Simulation summary

1. RbBiH6 (space group Pmmm), at 2.5 GPa: r2SCAN+D3(BJ) atomic volume 14 A^3/atom
2. SrMnSi (space group P4/nmm): GGA-PBEsol atomic volume 23 A^3/atom
3. Sc5Ag4Sn (space group P4/mmm): r2SCAN+SOC atomic volume 20 A^3/atom
4. ordered Hf1.5Ti0.5N (space group Amm2, No. 38): PET-OMAD-S (machine-learned potential) atomic volume 14 A^3/atom